F-43m InAs containing 5.6×10²⁰ cm⁻³ of Sn_As defects (3.12% of As sites), periodic array of neutral dopants, at the undoped r2SCAN+rVV10 lattice, no spin-orbit coupling by LAK on r2SCAN geometries (remark: the same calculation in HSE06 missed its lab check) → calculated ΔE_g on doping (host-like band edges) -0.129 eV
amorphous phase of In-Ga-Zn-O with 3:2:1 cation stoichiometry, 24 Ga atoms, defect-free, quenched sample 3 by DFT (r2SCAN) (remark: not checked against measurements; a learned potential made the glass) → initial-state Ga 1s core-electron binding energy (CEBE) relative to the mean of all Ga atoms, averaged across the 14 with bonds to 4 O 0.06 eV, initial-state Ga 1s core-electron binding energy (CEBE) relative to the mean of all Ga atoms, averaged across the 10 with bonds to 5 O -0.08 eV
(0001)-oriented β-Si₃N₄ with surface concentrations of 6.0 × 10¹⁴ NH₂/cm² and 6.0 × 10¹⁴ NH/cm², W atom (in a molecule with no bond to the surface; bonded to 4 N) of intact adsorbed W(NtBu)2(NMe2)2, coverage 0.67 per nm² by HSE06 ΔSCF on r2SCAN+rVV10 geometries (remark: not checked against measurements; less sure for a transition metal in a compound) → core-level W 4f7/2 binding-energy shift (relative to W bonded to 4 N in gaseous W(NtBu)2(NMe2)2) -0.64 eV
BiSbTe3 (P2/m), Al on Bi's site, an ordered alloy, with the pure elements as reservoirs by rev-vdW-DF2 with HSE06 band edges (remark: an unsure finite-size correction; not checked against measurements) → defect formation energy with E_F halfway between the VBM and CBM -0.25 eV, favored charge state for the Fermi level at the gap center 0.00 e
O/Ru(0001) at θ = 1/4 ML, hcp hollow sites, (2×2), band of the bend of CH bonded to two C and Pt (mixed with the C-C stretch of CH bonded to two C and Pt; the 3rd highest in wavenumber of 7 such; 2 modes per cell) at the reacting site after the step Pt(MeCp)Me3 → Pt(MeCp)Me2* + Me*, 1.0 nm² cell by r2SCAN+rVV10 (remark: not checked against measurements; the product may have lower forms) → infrared band strength per cell for out-of-plane polarisation 1.8 km/mol
monoclinic zirconium(IV) oxide (P2₁/c, monoclinic), defect pair of zirconium-site germanium and zirconium-site tantalum (GeZr–TaZr), charge 0, spin 1/2, about C1 symmetry, nucleus: Ge with 3 O at 1.84 to 1.86 Å, part of the defect and with the most spin by PBEsol on HSE06 geometries (remark: this charge is never the stable one; the isotropic part lacks core polarization) → a_iso(⁷³Ge) -940 MHz, ⁷³Ge dipolar hyperfine constant T (A∥ = a_iso + 2T) -12.8 MHz
Q³ α-cristobalite SiO₂(101) surface (4.9 SiOH nm⁻²), band of the torsion of OH bonded to Hf (mixed with the bend of OH bonded to Hf and Si; one mode per cell) at the reacting site after the step O-HfCl2(OH)* + H2O → O-HfCl(OH)2* + HCl (earlier: HfCl4 binds at O-H and loses Cl as HCl, then H2O replaces the grafted group's Cl with OH, releasing HCl), 1.6 nm² cell by DFT (PBEsol) (remark: such values missed their lab check in r2SCAN+rVV10; the product may have lower forms; less sure, as it couples to atoms that were held) → wave number (harmonic) 470 cm-1
cubic gallium monoarsenide, gallium-site iridium (IrGa), charge +1, spin 1/2, about C3v symmetry, nucleus: Ga with 4 As at 2.45 to 2.46 Å, 7.02 Å from the atom with the most spin, mean of 3 alike by PBEsol on HSE06 geometries (remark: sensitive to the k-mesh; rough, as it's sensitive to the k-mesh; the isotropic part lacks core polarization) → isotropic hyperfine parameter a(⁶⁹Ga) 26.3 MHz, dipolar hyperfine coupling T(⁶⁹Ga) (A∥ = A_iso + 2T) 0.98 MHz
Ti₅Si₃ (pentatitanium trisilicide) (P6₃/mcm, hexagonal), diffusion of interstitial chlorine, at the highest saddle for diffusion in three dimensions, Cl next to 6 Ti and 2 Si, host Si displaced off the lattice sites by DFT (r2SCAN) → energy quantum of the softest of the three localised chlorine vibrations with the host held fixed 28 meV, intermediate ħω of the three localized Cl modes in a rigid host lattice 34 meV, vibrational quantum hν of Cl in a rigid host (stiffest of three modes) 42 meV
CoH(tmeda)Cl + SiCl(CH₃)₃ product channel of the gas-phase Co(tmeda)Cl₂ + SiH(CH₃)₃ reaction, tmeda: tetramethylethylenediamine by transition-state theory with Eckart tunneling on ωB97M-V//ωB97X-D3(BJ) (remark: not checked against measurements) → base-10 logarithm of the high-pressure-limit probability of reaction per collision at 100 °C -20.3, base-10 logarithm of the high-pressure-limit probability of reaction per collision at 200 °C -17.4, base-10 logarithm of the high-pressure-limit probability of reaction per collision at 300 °C -15.5, base-10 logarithm of the high-pressure-limit probability of reaction per collision at 400 °C -14.2
CuCl adsorbed on Al-terminated θ-CuAl2(001) precovered with 5.5 Cu per nm², 1.46 nm² cell by RPBE//rev-vdW-DF2 (remark: the same calculation in rev-vdW-DF2 missed its lab check on clean surfaces; an adsorbed state may be short-lived; the layer has a lower arrangement that the search missed) → adsorbate binding energy (negative = attractive) -3.01 eV
amorphous oxide of In and Ga in the atomic ratio 1:5, O atom (bonded to 3 Ga; 2.59 Å from the defect) at an O vacancy with one H 2.2 Å away (charge -1; as H on metal; the missing O was bonded to 3 Ga; the metals nearest to the vacant site are Ga at 1.5 Å, Ga at 1.6 Å, Ga at 2.2 Å, In at 3.2 Å and Ga at 3.4 Å) by DFT (r2SCAN) (remark: such values missed their lab check; a learned potential made the glass; metals trap two of the electrons, and in HSE06 such forms are almost never as stable as charge +1) → ¹⁷O QCC (C_Q) 6.12 MHz, asymmetry parameter η of the electric field gradient tensor 0.48
one Nb dopant at a first-layer Ir lattice site of the Ir(100) slab by BEEF-vdW on rescaled rev-vdW-DF2 geometries (remark: the same calculation in rev-vdW-DF2 missed its lab check on pure metals; the real surface reconstructs, unlike this one) → substitutional formation energy E_form (Nb supplied by solid niobium, Ir removed to solid iridium) -1.52 eV, segregation energy relative to the equivalent site 3.8 Å below the surface (negative if this site is favored) 0.21 eV
bare MgO (100) substrate, C atom (in C5HF6O2; bonded to 3 F and C; one of 2 alike) of reacted hexafluoroacetylacetone (enol) (split into C5HF6O2 (on Mg) and H (on O)), coverage 0.71 per nm² by HSE06 ΔSCF on r2SCAN+rVV10 geometries (remark: its lab check passed, but had no case like this; other products may be lower; less sure, as electrons probably drifted into a level that the hole pulls down) → BE(C 1s) relative to E_vac of the surface prior to adsorption (single-line experimental calibration) 297.46 eV
O₂ on a GaN(0001) slab with 75% as many Cl as top Ga atoms, coverage 0.95 per nm², intact by r2SCAN+rVV10 (remark: not checked against measurements; the slab has an unscreened polarization field) → electronic adsorption energy ΔE_ads, exothermic negative -0.11 eV
cubic aluminium antimonide, aluminum-site scandium (ScAl), in the growth that favours it most, with chemical potentials relative to the elements of -2.27 eV for Sc and -0.48 eV for Al by r2SCAN+rVV10 with HSE06 band edges (remark: the defect may not keep this charge in a larger cell; not checked against measurements) → formation energy at the VBM for charge state -2 5.74 eV